DFT results

GGA-PBE gives CuPt-ordered InAlP2 (space group R3m) a cell volume per atom of 23.5 Å³/atom.